- O-MoO2Br*-bearing amorphous TiO2 surface with 4.1 OH per nm², made by O-H* + MoO2Br2 → O-MoO2Br* + HBr, H2 adsorbed, slab cell with a surface area of 1.46 nm²: r2SCAN+rVV10 (remark: one patch of a glass that a learned potential made; the precursor's own reaction is doubtful) closest H···Ti contact, H of the molecule to Ti of the surface 3.16 angstrom, net Bader charge on the adsorbed molecule 0.00 e
- clean TiN(100), bis(ethylcyclopentadienyl)ruthenium adsorbed on a full inhibitor layer of diethyl sulfide (bound by Et2S → C2H5S* + C2H5*; 2.2 per nm²), less one molecule per cell,, slab cell with a surface area of 1.78 nm²: r2SCAN+rVV10 closest H···Ti contact, H of the molecule to Ti of the surface 2.43 angstrom, precursor Ru height above the top non-hydrogen atom of the undisturbed layer 1.6 angstrom, net Bader charge on the adsorbed molecule -0.01 e